Calculated properties

Q: What does DFT (r2SCAN) give for an In atom (neighbours O at 2.08, 2.08, 2.09, 2.21 and 2.25 Å; nearest metal In at 3.18 Å; 4.88 Å from the defect) at an O vacancy with one H 2.2 Å away (charge 0; as H on metal; the missing O was bonded to 2 In and 1 Ga; the metals nearest to the vacant site are Ga at 1.7 Å, In at 2.0 Å, In at 2.4 Å, Ga at 3.4 Å and Zn at 3.5 Å) in amorphous In-Ga-Zn oxide (In:Ga:Zn = 3:1:2) (remark: not checked against measurements; a learned potential made the glass; this method's Ga and In couplings were 30 to 70% too small in two measured radicals; the isotropic part lacks core polarization; this form is never the stable one in HSE06)?
A: The Fermi contact term for ¹¹⁵In is 138 MHz, the smallest-magnitude eigenvalue of the In-115 hyperfine matrix is 133 MHz, the ¹¹⁵In hyperfine interaction along the principal axis of second-strongest coupling is 134 MHz and the largest-magnitude principal value of the ¹¹⁵In hyperfine tensor is 147 MHz.

Q: What does optB88-vdW//rev-vdW-DF2 give for atomic H adsorbed on Al-terminated D023-ZrAl3(110) (remark: the same calculation in rev-vdW-DF2 missed its lab check)?
A: The formation energy referenced to gas-phase H2 is -0.28 eV.

Q: What does r2SCAN+rVV10 give for single B atom on free-standing 1H-MoS2 (monolayer), O_S substitutional defect on the upper face (landing site on approach from below) (remark: bonds of the sheet break open)?
A: The net spin magnetisation is 1 μB.

Task: estimate the DFT (r2SCAN) result for amorphous Zr41Si11N48 with one Zr atom replaced by Si (arithmetic mean over sites) (remark: not checked against measurements; a learned potential made the glass).
Answer: substitutional energy with respect to bulk silicon and bulk zirconium 2.35 eV

Task: estimate the rev-vdW-DF2 result for SiH3 adsorbed on the Si-terminated Mo3Si(110) surface pre-covered by 17.0 O nm⁻² (cell cross-section 1.35 nm^2) (remark: the surface itself rearranges; the layer rearranges into a lower form than its reference; the layer has a lower arrangement that the search missed; the search may have missed a lower arrangement of the layer; may include a further rebuilding of the surface).
Answer: sum of net atomic Bader charges over the adsorbate 0.50 e, adsorption-induced work function change -0.54 eV and highest harmonic wavenumber of the adsorbate 2195 cm-1

Task: estimate the PBE0-D3(BJ) on r2SCAN+rVV10 geometries result for the reaction Si-O + NH3 → Si-NH2 + H-O of one molecule with one Si-O bond in amorphous TiSi2O6 (at one 1.66 Å bond picked for a low transition state, with the attacked Si bonded to 4 O, and the leaving O to 1 Si and 1 Ti at an angle of 142° to the bond) (remark: the same calculation in r2SCAN+rVV10 missed its lab check on reaction energies; a learned potential made the glass; other bonds change too; the search is unsure in glasses with a metal; counted from a lower form of the glass).
Answer: reaction energy relative to the gas-phase molecule and the pristine glass (negative = exothermic) -0.17 eV

Q: What does DFT (r2SCAN) give for nickel interstitial migration in hexagonal TaB2 (tantalum diboride) (space group P6/mmm)?
A: The Bader charge on Ni at the saddle point is -0.43 e, the μ(Ni) at the transition state is 0 μB, the transition-state relaxation volume is 18.0 Å³, the minimum Ni-B distance at the transition state is 1.87 Å and the minimum Ni-Ta distance at the transition state is 2.13 Å.

Q: What does hybrid DFT (HSE06) give for the complex formed by a hydrogen interstitial and aluminum replacing yttrium in cubic yttrium oxide (space group Ia-3) (charge +2, spin 1/2, on the Y site with 6 O at a mean 2.28 Å, about C1 symmetry, nucleus: Y with 6 O at 2.23 to 2.37 Å, 2.25 Å from the atom with the most spin) (remark: the isotropic part lacks core polarization)?
A: The smallest-magnitude principal value of the ⁸⁹Y hyperfine tensor is 8.21 MHz, the yttrium-89 principal hyperfine coupling of intermediate magnitude is 8.50 MHz and the largest-magnitude principal value of the ⁸⁹Y hyperfine tensor is 8.88 MHz.

Q: What does harmonic transition-state theory on r2SCAN+rVV10//rev-vdW-DF2 give for the reaction H2O* + F* → HF* + OH* on Pt(111) (remark: the same calculation in rev-vdW-DF2 missed its lab check on barriers; a lower minimum lies just before the saddle; the saddle is mainly another motion than the bond's breaking)?
A: The log10 of the forward rate constant in site⁻¹ s⁻¹ at 200 °C and unit coverages is 12.3, the log10 of the forward rate constant in site⁻¹ s⁻¹ at 300 °C and unit coverages is 12.2 and the log10 of the forward rate constant in site⁻¹ s⁻¹ at 400 °C and unit coverages is 12.0.

Q: What does B3LYP-D4/C-PCM give for silicon–carbon bond scission by the NH2O⁻ ion in water for SiC or SiCO modeled as the cluster Si(OH)F2-CH2SiH3 (plus 3 explicit H2O, etchant conc. 1 M, proceeding associatively) (remark: this method missed its lab check)?
A: The G(top) − G(bottom) at 25 °C for the two points that set the ωB97M-V barrier is 132.7 kJ/mol.

Q: What does DFT (r2SCAN) give for carbon replacing oxygen in monoclinic zirconia (O site type: 4 × Zr at mean 2.21 Å, spin polarization 1 μB at q = -1 and 0 μB at q = -2) (remark: one charge is never the lowest (negative U); such energies were too low in their lab check)?
A: The vertical emission energy for radiative capture of an electron by the defect in charge state -1 is 1.18 eV and the vertical photoionization energy for electron emission from charge state -2 is 2.90 eV.

Task: estimate the r2SCAN+rVV10 result for initially unpassivated niobium (110) surface with bromine adsorbed to an areal density of 4.3 atoms/nm² (0.92 nm^2 surface supercell).
Answer: average Bader charge, before surface modification, on surface Nb atoms that receive 1 added Br -0.10 e, mean net atomic charge (Bader) after modification, surface Nb with 1 added Br neighbours 0.11 e, initial mean bond distance to back-bonded Nb neighbors, intact bonds, for surface Nb that takes up 1 added Br 2.827 Å and mean bond distance from surface Nb carrying 1 added Br to its back-bonded Nb neighbours, intact bonds, after modification 2.835 Å

Q: What does binary-encounter-Bethe (BEB) theory on Hartree-Fock orbitals with an ωB97M-V threshold give for gaseous SnPhCl3 (name: trichloro(phenyl)tin) (remark: this method missed its lab check)?
A: The maximum total electron-impact ionization cross section is 23.7 Å².

Task: estimate the DD-PBE0 on HSE06 geometries result for the complex formed by zirconium replacing silicon and nitrogen replacing oxygen in α-quartz silica (space group P3221) (charge +2, spin 1/2, about C1 symmetry, nucleus: O with 1 Si at 1.63 Å and 1 Zr at 1.91 Å, 2.76 Å from the atom with the most spin).
Answer: isotropic ¹⁷O hyperfine constant A_iso -5.06 MHz, ¹⁷O anisotropic hfi parameter (A∥ − a)/2 -2.75 MHz, e²qQ/h for ¹⁷O -3.02 MHz and Voronoi atomic spin population ρ 0.016 electrons

Task: estimate the hybrid DFT (HSE06) result for P on O's site in β-Ga2O3 (space group C2/m) (on the O site with 4 Ga neighbours at a mean 2.01 Å, net spin 0 μB at charge +5 and 1 μB at charge +4) (remark: it has rearranged away from the named sites; the same atoms are lower as another defect; one charge is never the lowest (negative U); an unsure charge correction; the host also self-traps holes; from an extrapolated curve; such barriers missed their lab check, and real ones can be far lower).
Answer: hole capture barrier from Marcus theory (initial charge state +4) 0.08 eV

Q: What does r2SCAN+rVV10 give for the reaction O-H* + Si(OMe)4 → O-Si(OMe)3* + MeOH (first ligand exchange) on hydroxylated α-Al2O3(0001) slab carrying 15.3 bridging OH groups per square nanometre (slab area 1.37 nm² per cell)?
A: The μ_after − μ_before for the surface in this step (per cell, outward component, without any gaseous product) is 0.19 e Å.

Task: estimate the PBEsol + harmonic transition-state theory on rescaled r2SCAN geometries and vibrations result for Ar migration by the interstitial mechanism in Ni2Al3 (space group P-3m1) (in the fastest direction, within the (001) plane) (remark: not checked against measurements; one saddle of the network is mostly a move of host atoms, with an assumed prefactor; most of the impurity would be trapped at vacancies, so a measured diffusivity would be lower; reaching this path from the most stable site may cost more).
Answer: log10 of the diffusion coefficient in m²/s at 100 °C -20.0, log10 of the diffusion coefficient in m²/s at 400 °C -14.2, log10 of the diffusion coefficient in m²/s at 800 °C -11.5, activation energy for diffusion from the Arrhenius slope at 400 °C 0.97 eV and log10 D0 (D0 in m²/s, T = 400 °C) -6.9

Task: estimate the HISS result for cobalt replacing titanium in rutile titanium dioxide (space group P42/mnm) (M_tot = 1 μ_B at q = 0, M_tot = 2 μ_B at q = -1, metastable state at q = -1) (remark: the same atoms are lower as another defect; a lower electronic state was found; depends on the cell's size; such values missed their lab check).
Answer: relaxation energy in charge state 0, from the equilibrium geometry of charge state -1 1.11 eV, Huang–Rhys factor in charge state 0, starting from the geometry of charge state -1 24, effective vibrational energy ħΩ of the charge 0 state along the 0/-1 configuration coordinate 41 meV, relaxation energy in charge state -1, from the equilibrium geometry of charge state 0 1.27 eV, Huang–Rhys factor in charge state -1, starting from the geometry of charge state 0 26 and effective vibrational energy ħΩ of the charge -1 state along the 0/-1 configuration coordinate 44 meV

Task: estimate the HSE06-D3(BJ)//r2SCAN+rVV10 result for the etch step (*Ge)(*GeH)2GeH + HBr(g) → (*GeH)2GeHBr + *GeH (HBr breaking the Ge-Ge back bond) on hydrogen-terminated germanium (110) with one Ge-H bond per top-layer atom (supercell cross-section 1.36 nm²) (remark: its k-points omit Γ, so the gap may be too wide).
Answer: computed E_gap (thin slab, incl. surface states, before reaction) 2.47 eV, vacuum-aligned HOMO level of the starting slab -5.15 eV, vacuum-aligned LUMO level of the starting slab -2.68 eV, computed band gap of the thin slab at the transition state, including surface states 1.69 eV and computed HOMO–LUMO gap of the thin slab with the reaction products adsorbed, including surface states 2.48 eV

Q: What does ωB97M-V/C-PCM//B3LYP-D4 give for hydrolysis of the Si–O bond in the SiO2 cluster model SiF3-OSi(OH)3 by H2O in aqueous solution (+4 explicit H2O, pure H2O, associative) (remark: this method missed its lab check)?
A: The free energy of the pre-reaction complex with respect to the isolated reactants at 25 °C is 14.4 kJ/mol, the Gibbs free energy of the first intermediate (adduct) relative to the separated reactants at 25 °C is 12.1 kJ/mol, the free energy of the hydrogen-transfer transition state TS2 with respect to the isolated reactants at 25 °C is 19.1 kJ/mol, the Gibbs free energy of the second intermediate (adduct) relative to the separated reactants at 25 °C is 18.9 kJ/mol, the relative Gibbs energy of the third transition state (hydrogen transfer, 25 °C, separated reactants = 0) is 39.9 kJ/mol and the relative free energy ΔG of the adduct INT3 at 25 °C with the separated reactants as reference is 28.9 kJ/mol.

Task: estimate the r2SCAN+rVV10//rev-vdW-DF2 result for the reaction AlH(CH3)2Cl* + NiCl* → Al(CH3)2Cl* + NiHCl* on Al-terminated NiAl(100) (remark: this method puts whole depositions too far uphill; a bond is so stretched that an adsorbate may be little more than its pieces).
Answer: reaction energy for separately adsorbed reactants and products -0.40 eV

Q: What does ωB97M-V//r2SCAN+rVV10 give for the reaction OH* + tBuOH → OtBu* + H2O (surface group's replacement) on hydroxylated wurtzite ZnO(0001) with 5.6 bridging OH/nm² (periodic surface cell, 1.08 nm²) (remark: not checked against measurements; the polar slab has an unscreened field)?
A: The reactant adsorption energy (negative if bound) is -1.21 eV and the reaction energy ΔE, separated reactants → separated products, at the most favorable site found is -0.20 eV.

Task: estimate the HSE06 on r2SCAN geometries result for a Zn atom (neighbours O at 1.81, 1.88 and 1.98 Å; nearest metal In at 2.94 Å; 2.48 Å from the defect) at an O vacancy (charge +2; the missing O was bonded to 2 In and 1 Zn; nearest metals In at 2.4 Å, Zn at 2.5 Å, In at 2.6 Å, In at 3.3 Å and In at 3.6 Å) in a-In–Ga–Zn–O with cation ratio In:Ga:Zn = 10:1:1 (remark: such values missed their lab check; a learned potential made the glass; the structure isn't a minimum in HSE06; includes a lasting rearrangement of the glass).
Answer: ⁶⁷Zn C_Q 50.9 MHz and electric-field-gradient (EFG) asymmetry η 0.82

Q: What does DFT (r2SCAN) give for Rh_i in amorphous Sc2O3 (q = +3 e, Fermi level in mid-gap, arithmetic mean over the global-minimum sites of the cells) (remark: not checked against measurements; a learned potential made the glass)?
A: The solution energy relative to bulk Rh is 2.91 eV and the solution energy referenced to the isolated Rh atom is -2.49 eV.

Q: What does transition-state theory with Eckart tunneling on r2SCAN-D4//ωB97X-D3(BJ) give for the gas-phase protolysis MoCp2Cl2 + CH3OH → Mo(CH3O)CpCl2 + CpH (remark: the same calculation in ωB97M-V missed its lab check on rates; needs a change of spin, so may be far slower; another path, which needs no crossing of spins, may set the rate)?
A: The log10 k_HPL (triplet pathway, T = 100 °C, k in cm³/molecule/s) is -22.6, the log10 k_HPL (triplet pathway, T = 200 °C, k in cm³/molecule/s) is -20.8, the log10 k_HPL (triplet pathway, T = 300 °C, k in cm³/molecule/s) is -19.6 and the log10 k_HPL (triplet pathway, T = 400 °C, k in cm³/molecule/s) is -18.8.

Q: What does harmonic transition-state theory on rev-vdW-DF2 give for the reaction Mo(CH2CHCH2)Cp(CO)2* → Mo(cyclo[CCHCHCHCH])(CH2CHCH2)(CO)2* + H* on Mo(321) precovered with 1.8 CH2CHCH2 per nm² (cell cross-section 1.67 nm^2) (remark: this method missed its lab check on clean surfaces' barriers; the layer rearranges into a higher form than its reference, and a lower one may exist; an adsorbate's ring lies on the surface, and has nearly left its metal; the search may have missed a lower arrangement of the layer; may be too fast, as any rise to the separated fragments isn't counted)?
A: The lg(k_fwd/s⁻¹) at 200 °C is 4.6, the lg(k_fwd/s⁻¹) at 300 °C is 6.1 and the lg(k_fwd/s⁻¹) at 400 °C is 7.2.

Task: estimate the LAK on r2SCAN geometries result for a Zn atom (bonded to 4 O; 3.34 Å from the defect) at an O vacancy (charge +2; the missing O was bonded to 4 Zn; nearest metals Zn at 2.2 Å, Zn at 2.6 Å, Zn at 2.8 Å, Ga at 3.1 Å and Zn at 3.3 Å) in amorphous Ga-Zn-O with Ga:Zn = 1:2 (remark: such values missed their lab check; a learned potential made the glass; includes a lasting rearrangement of the glass).
Answer: ⁶⁷Zn C_Q 18.4 MHz

Q: What does DFT (r2SCAN) give for an O atom (bonded to 1 In, 1 Ga and 2 Zn; 2.85 Å from the defect) at interstitial H (charge +1; as a hydroxyl; nearest metals In at 2.4 Å, Zn at 2.5 Å, Zn at 2.6 Å, In at 2.6 Å and In at 2.6 Å) in a-In–Ga–Zn–O with cation ratio In:Ga:Zn = 3:1:1 (remark: such values missed their lab check; a learned potential made the glass; the sign means little, as η is near 1)?
A: The electric quadrupole coupling constant C_Q of the O-17 nucleus is 1.89 MHz and the electric-field-gradient (EFG) asymmetry η is 0.91.

Q: What does ωB97X-D3(BJ) give for the metathesis reaction MoO2Br2 + GeH4 → MoH(O)2Br + GeH3Br in the gas phase?
A: The reaction entropy ΔSr (298 K, 1 bar) is 25.1 J/(mol K) and the change in zero-point energy on reaction is 1.3 kJ/mol.

Q: What does detailed balance with unit sticking on rev-vdW-DF2 give for Al(dmap)(CH3)2 adsorbed on Al/Cu-terminated η2-CuAl(001) (axes b < c < a) (dmap: 1-dimethylamino-2-propoxide) (remark: this method missed its lab check on binding energies)?
A: The log10(k_des/s⁻¹) at 200 °C is -0.1, the log10(k_des/s⁻¹) at 300 °C is 3.2 and the log10(k_des/s⁻¹) at 400 °C is 5.6.

Q: What does DFT (r2SCAN) give for Cd on Mo's site in MoN (space group Pnma) (remark: not checked against measurements; the perfect host can distort, which makes this less sure)?
A: The solution energy of Cd relative to bulk Cd and bulk Mo is 3.22 eV.

Q: What does PBEsol on r2SCAN geometries give for La on Al's site in IrAl (space group Pm-3m) (remark: not checked against measurements)?
A: The solution energy of La relative to bulk La and bulk Al is 4.04 eV.